Calculated properties

We ran HSE12 on tetragonal In₅Rh [I4/mcm, tetragonal] and found that its density of states within about 0.4 eV of the Fermi level is 0.345 states/eV per atom. When trigonal C₂NbTa₂W [P3m1, trigonal] is calculated with r²SCAN, the density of states within about 0.4 eV of the Fermi level is 0.325 states/eV per atom. We ran GGA-PBEsol on trigonal NbSe₂Te₂W [P3m1, trigonal] and found that its density of states within about 0.4 eV of the Fermi level is 0.476 states/eV per atom. We ran HSE12s on Heusler AlCu₂Hf and found that its density of states within about 0.4 eV of the Fermi level is 0.254 states/eV per atom. When Ta replacing Nb (next to 6 Nb and 2 Ti) in tetragonal Nb₈Ti [I4/mmm, tetragonal] (substituted fraction x = 1/24) is calculated with GGA-PBEsol, the density of states within about 0.4 eV of the Fermi level is 1.449 states/eV per atom. When B19 IrW is calculated with r²SCAN, the density of states within about 0.4 eV of the Fermi level is 0.608 states/eV per atom. We ran GGA-PBEsol on antiperovskite Mn₄N (remark: doubtful) and found that its density of states within about 0.4 eV of the Fermi level is 0.947 states/eV per atom, its spin polarisation near the Fermi level is 44.35 % and its largest spin moment on one atom is 3.045 μB. Measurements on it find an ordered moment of 4 μB (for Mn, corner site). We ran HSE on Ti8Ru5Ir [P1] (remark: doubtful: the average over energy may be far from the value at the Fermi level itself, and can even change the other way) and found that its density of states within about 0.4 eV of the Fermi level is 0.520 states/eV per atom. We ran optB88-vdW on Se replacing O (next to 4 La) in rhombohedral La₆NbO₁₂ [R-3, rhombohedral] (Se doping level: 8.33%) and found that its density of states within about 0.4 eV of the Fermi level is 0.217 states/eV per atom. When the neutral Si vacancy (next to 1 Co, 3 Ni and 6 Si) in rhombohedral CoNi₂Si₁₀Ti₂ [R-3m, rhombohedral] (45-atom simulation cell) is calculated with HSE, the density of states within about 0.4 eV of the Fermi level is 0.249 states/eV per atom. When A15 SnV₃ is calculated with optB88-vdW, the density of states within about 0.4 eV of the Fermi level is 1.413 states/eV per atom. When Cd replacing Nb (8-fold site) in Mn5Si3-type Nb₅Si₃ (substituted fraction x = 1/20) is calculated with HSE12s, the density of states within about 0.4 eV of the Fermi level is 0.495 states/eV per atom. When Pb replacing Ga (9-fold site) in hexagonal Ga₄Pt₆Sr [P-6m2, hexagonal] (substituted fraction x = 1/12) is calculated with MS1, the density of states within about 0.4 eV of the Fermi level is 0.377 states/eV per atom. We ran r²SCAN on Hf replacing Zr in orthorhombic NTiZr [Pmmn, orthorhombic] (Hf doping level: 12.5%) and found that its density of states within about 0.4 eV of the Fermi level is 0.656 states/eV per atom. When F replacing O in cubic NbO [Pm-3m, cubic] (substituted fraction x = 1/12) is calculated with HSE, the density of states within about 0.4 eV of the Fermi level is 0.336 states/eV per atom. When tetragonal Al₄MgPd₃Y₂ [P-4m2, tetragonal] is calculated with MS-PBEl, the density of states within about 0.4 eV of the Fermi level is 0.564 states/eV per atom. We ran WC on Pd replacing Cu in cubic CuInMgPt [F-43m, cubic] (substituted fraction x = 1/8) and found that its density of states within about 0.4 eV of the Fermi level is 0.317 states/eV per atom. When a neutral Mn antisite on the Ti site in tetragonal Al₂FeMnRh₂Ti₂ [P-4m2, tetragonal] (32-atom simulation cell) is calculated with GGA-PBEsol (remark: doubtful: the run may have ended in a false, metastable or unconverged electronic or spin state), the density of states within about 0.4 eV of the Fermi level is 0.747 states/eV per atom, the spin polarisation near the Fermi level is -22.86 %, the net spin moment of the cell is 4.338 μB and the largest spin moment on one atom is 2.480 μB. We ran HSE on ScGeSe [P4/nmm] (remark: doubtful) and found that its density of states within about 0.4 eV of the Fermi level is 0.240 states/eV per atom. When trigonal AgIn₅Ni₂Pd₂ [P3m1, trigonal] is calculated with BEEF-vdW, the density of states within about 0.4 eV of the Fermi level is 0.468 states/eV per atom. We ran HSE on monoclinic CoNi₃Ti₈ [C2/m, monoclinic] (remark: doubtful: a missing or small moment may come from starting with too little spin, or none) and found that its density of states within about 0.4 eV of the Fermi level is 0.563 states/eV per atom and its energy of mixing from Ti2Co and Ti2Ni in the I4/mmm structure is 61.25 meV/atom. When Cu replacing Ga in tetragonal GaGeLaRh₂ [I4mm, tetragonal] (substituted fraction x = 1/5) is calculated with HISS, the density of states within about 0.4 eV of the Fermi level is 0.354 states/eV per atom. We ran BEEF-vdW on monoclinic MnNiPd₆S₈ [P2/m, monoclinic] and found that its density of states within about 0.4 eV of the Fermi level is 0.292 states/eV per atom, its spin polarisation near the Fermi level is -20.45 % and its largest spin moment on one atom is 3.724 μB. We ran AM05 on Cd replacing Ga in tetragonal CaGaSiZn₂ [I-4m2, tetragonal] (substituted fraction x = 1/5) and found that its density of states within about 0.4 eV of the Fermi level is 0.274 states/eV per atom. When rhombohedral Hf₆Zn₇ [R-3m, rhombohedral] is calculated with r²SCAN, the density of states within about 0.4 eV of the Fermi level is 0.786 states/eV per atom. We ran GAM on monoclinic Al₄Pt₃ [C2/m, monoclinic] and found that its density of states within about 0.4 eV of the Fermi level is 0.323 states/eV per atom. When orthorhombic CoNiSi₃Zr₃ [Amm2, orthorhombic] is calculated with r2SCAN-L, the density of states within about 0.4 eV of the Fermi level is 0.698 states/eV per atom. We ran GGA-PBEsol on a neutral Pt-on-Ru antisite (next to 6 Pt and 6 Ru) in Ru5Pt3 [Cmm2] (32-atom cell) and found that its density of states within about 0.4 eV of the Fermi level is 1.222 states/eV per atom. We ran r²SCAN on the neutral Au vacancy (next to 4 Al, 6 Au, 3 Mg and 1 Sc) in rhombohedral Al₂Au₄MgSc [R-3m, rhombohedral] (32-atom simulation cell) and found that its density of states within about 0.4 eV of the Fermi level is 0.388 states/eV per atom. When monoclinic AuNiSn₄ [P2₁/c, monoclinic] is calculated with GAM, the density of states within about 0.4 eV of the Fermi level is 0.438 states/eV per atom. When triclinic Ca₃PtZn₃ [P-1, triclinic] is calculated with HSE, the density of states within about 0.4 eV of the Fermi level is 0.492 states/eV per atom. We ran r2SCAN+rVV10 on Mo replacing Fe (site 1 of 3) in tetragonal Co₅Fe₃ [P4mm, tetragonal] (substituted fraction x = 1/12) and found that its density of states within about 0.4 eV of the Fermi level is 0.700 states/eV per atom, its spin polarisation near the Fermi level is -52.87 %, its net spin moment of the cell is 69.53 μB and its largest spin moment on one atom is 3.088 μB.